DFT results

[PBEsol] anatase HfO2 (I41/amd): energy relative to the P21/c structure = 39.22 meV/atom